Simulation summary

When N2 on a Si(100)-(2×1) slab whose dimers each hold one NH2 and one H, with all NH2 on the same side of the row (undissociated, 0.85 molecules/nm²) is calculated with ωB97M-V//r2SCAN+rVV10 (remark: not checked against measurements), the adsorption energy (negative if bound) is -0.11 eV.
When SiMe2Cl2 adsorbed on Ru(0001), with a full layer of H in fcc hollows (undissociated, 0.99 molecules/nm²) is calculated with rev-vdW-DF2 (remark: not checked against measurements), the adsorption energy (negative if bound) is -0.38 eV.
When EtI adsorbed on amorphous Al2O3 with 7.2 OH per nm² (undissociated, 0.90 molecules/nm²) is calculated with RPBE-D3//r2SCAN+rVV10 (remark: not checked against measurements; one small patch, and a learned potential made the glass; the surface is metastable, as it has a lower form), the adsorption energy (negative if bound) is -0.67 eV.
When Ru(acac)3 adsorbed on W(110), with half a layer of O in threefold hollows (2×1) (undissociated, 0.59 molecules/nm²) is calculated with vdW-DF2 (remark: not checked against measurements; partly dissociated, with a bond stretched by over 18%), the adsorption energy (negative if bound) is -1.32 eV.
We ran ωB97M-V//r2SCAN+rVV10 on SiCl4 on the clean diamond(100)-(2×1) surface with symmetric dimers (undissociated, 0.99 molecules/nm²) (remark: the same calculation in r2SCAN+rVV10 missed its lab check; at best metastable, as a reacted form is lower in r2SCAN+rVV10) and found that its adsorption energy (negative if bound) is -0.54 eV.
When EtOH adsorbed on bare monoclinic ZrO2(-111) (undissociated, 0.75 molecules/nm²) is calculated with ωB97M-V//r2SCAN+rVV10, the adsorption energy (negative if bound) is -1.51 eV.
We ran ωB97M-V//r2SCAN+rVV10 on Mo(C6H6)2 on a-Si3N4 with 4.3 NH2 and 4.3 NH per nm² (undissociated, 0.86 molecules/nm²) (remark: not checked against measurements; one small patch, and a learned potential made the glass; the surface is metastable, as it has a lower form) and found that its adsorption energy (negative if bound) is -0.94 eV.
When CH3Cl on the mixed nickel/silicon-terminated NiSi (111) surface is calculated with r2SCAN+rVV10//rev-vdW-DF2 (remark: the same calculation in rev-vdW-DF2 missed its lab check), the adsorption energy (negative if bound) is -0.45 eV and the formation energy (against CH4(g), HCl(g) and H2(g)) is 0.49 eV.